Computed values

Formula, Symmetry, Theory, Remark, Result
CaTi4Sn3O12, #107, DFT-r2SCAN, with most of the surface rearranged, equilibrium crystal shape (ECS) flatness 1
LiZn2GaS4, Pmn21, r2SCAN+rVV10, -, total magnetic moment per atom 0.00 μB/atom